First-principles data

At the MACE-MPA-0 (machine-learned potential) level, LaZnAl (C2/m) shows a volume of 23 A^3/atom.
At the PET-OMAD-S (machine-learned potential) level, Cd₃PbSnSe₂Te₃ (C2) shows a volume of 27 A^3/atom.
According to HSE06, NaLuSeS (P2/m) has a volume of 23 A^3/atom.
At the MACE-MPA-0 (machine-learned potential) level, Sn₂AsTe (R3̄m) shows a volume of 28 A^3/atom.
According to PBEsol, HgGeS (Pmn2₁) has a volume of 23 A^3/atom.
At the PBEsol level, HfTiN (C2/m) shows a volume of 14 A^3/atom.
According to PET-MAD-S 1.6 (machine-learned potential), Fr₆H₂Br₃F (Cm) has a volume of 40 A^3/atom.
According to r2SCAN, Ca₄Mg₃ (I4/mmm) has a volume of 33 A^3/atom.
According to r²SCAN+D3(BJ)+SOC, cubic CaZrF6 (Fm-3m) has a volume of 19 A^3/atom.
At the PBEsol level, Mg2Y3Au3In (Amm2) shows a volume of 22 A^3/atom.
At the PBEsol level, chalcopyrite CdSnSb₂ shows a volume of 34 A^3/atom.
According to PBEsol, Hf3Ir5 (Pbam) has a volume of 16 A^3/atom.